Simulation summary

We ran DD-r²SCANH on a neutral S monovacancy (V_S) in beryllium zinc sulfide (BeZnS2) (I-42d) (periodic cell with 32 atoms) and found that its calculated widest gap near the Fermi level is 3.443 eV and its calculated gap between filled and empty levels is 3.443 eV. We ran DFT-LDA on a (1 0 0)-oriented surface of iridium bismuth selenide (IrBiSe) (P21/c) (t_film = 12.7 Å) (remark: doubtful: it includes the strain energy of another functional's geometry) and found that its surface energy is 1.0 J/m². When the (010) surface of Al5As2Sb3 (Cm) (8.4 Å film) is calculated with HSE06 hybrid DFT, the calculated smallest direct gap is 1.738 eV. We ran HSE06 hybrid DFT on a (11-20)-oriented surface of RbFeO6I (P312) (t_film = 5.0 Å) and found that its surface energy is 0.5 J/m². When Sr6Zn5Al (Cmmm) is calculated with r2SCAN meta-GGA, the density of states within about 0.4 eV of the Fermi level is 0.657 states/eV per atom. We ran r2SCAN meta-GGA on Sn substituting for Tl (10-fold site) in Sr5Tl3 (Fmmm) (1 in 12) and found that its density of states within about 0.4 eV of the Fermi level is 0.971 states/eV per atom. We ran BEEF-vdW on Zr2Nb2Pd (I4/mmm) (remark: doubtful: it includes the strain energy of another functional's geometry) and found that its formation energy is -0.3 eV per atom. We ran GGA-PBEsol on ordered In0.4Al0.6P (R3m) and found that its volume is 22 Å³ per atom. We ran rev-vdW-DF2 on HfTiVS4Te2 (Cm) and found that its magnetic moment is 0.2 μB per atom. When Ba2PI (R-3m) is calculated with GGA-PBEsol, the bulk modulus is 29 GPa. When a Sn atom occupying a Si lattice site (Sn_Si) in diiron silicide (Fe2Si) (P-3m1) (1/12 substitution) is calculated with HSE06 hybrid DFT (remark: doubtful: it includes the strain energy of another functional's geometry), the substitution energy is 1.5 eV. When Cs2Rb3CuSb2 (R3m) is calculated with GGA-PBEsol, the energy of mixing from Cs5CuSb2 and Rb5CuSb2 in the R-3m structure is -10.32 meV/atom and the hole mass (harmonic mean over directions) is 0.989 m_e.